First-principles data

Formula & Space group & Theory & Result \\
\hline
monoclinic N$_3$Sc$_2$Si$_3$Ti$_4$ & #15 & r2SCAN & average QTAIM charge of Sc 1.60 e; average QTAIM charge of Ti 1.50 e; average QTAIM charge of Si -1.18 e; average QTAIM charge of N -1.89 e \\
cubic CoCuScZr & #216 & r2SCAN & on-site magnetic moment m_Sc -0.22 μ_B; on-site magnetic moment m_Zr -0.24 μ_B; on-site magnetic moment m_Co 1.42 μ_B; on-site magnetic moment m_Cu -0.06 μ_B \\
tetragonal As$_2$Cr$_2$Sr & #139 & r2SCAN & shear modulus 29.5 GPa; Young modulus 75.6 GPa; negative ratio of transverse to axial strain 0.28; theoretical density 5.43 g/cm3; bulk modulus B 58.0 GPa; universal anisotropy index A^U 0.20 \\
trigonal EuFeO$_6$Te & #163 & r2SCAN+U & NN Te–O separation 1.93 angstrom; NN Fe–O separation 2.02 angstrom; NN Eu–O separation 2.37 angstrom \\
triclinic Ge$_6$N$_{14}$Sr$_{17}$ & #2 & r2SCAN & density of states effective mass for electrons 0.20 m_e; electron effective density of states (Nc) at room temperature 2.2e+18 cm⁻³; energy offset of the second conduction band from the first 0.61 eV; hole mass 2.1 m_e; valence-band density-of-states effective mass 2.8 m_e; effective valence band density of states (300 K) 1.2e+20 cm⁻³ \\
monoclinic Cu$_4$NiZn & #12 & r2SCAN & formation energy per atom -0.04 eV per atom \\
KCr3Se3 & P63/m & r2SCAN & formation energy per atom -0.85 eV per atom \\
monoclinic Ca$_3$Mg$_7$Zn$_4$ & #12 & r2SCAN & elastic stiffness C46 2.3 GPa \\
tetragonal Pt$_4$Sc$_3$Ti & #139 & r2SCAN & density of electronic states at ε$_F$ 0.76 per eV per atom \\
monoclinic CaLa$_5$S$_6$ & #12 & r2SCAN+rVV10 & V/N 24.9 A^3/atom \\
Pt2FeAl & Pmmn & r2SCAN & unscreened Drude plasma energy 4.24 eV; minimum principal-axis bare plasma energy ħω_p,min 2.69 eV; energy of the lowest plasmon mode 17.79 eV; plasmonic figure of merit −ε′/ε″ at 633 nm 0.08; solar absorptivity of the opaque material 41 %; daylight transmission at 10 nm thickness 21 % \\
IrZn2Al & I4/mmm & r2SCAN & V/N 13.7 A^3/atom \\